Calculated properties

an N dangling bond (backed by three Ga) with added H near the interface of SiO2 on the polar faces of GaN (1.1 Å into the GaN from interface 2, the N face, (000-1), of GaN against SiO2) was studied in HSE (remark: one site in one model; a lower structure may be missing; not checked against measurements), where its binding energy (positive if bound) relative to interstitial H 4.8 Å into the GaN (Fermi level at the VBM of GaN) equals 2.02 eV, its binding energy (positive if bound) relative to interstitial H 4.8 Å into the GaN (Fermi level at mid-gap of GaN) equals 3.62 eV and its binding energy (positive if bound) relative to interstitial H 4.8 Å into the GaN (Fermi level at the CBM of GaN) equals 2.98 eV.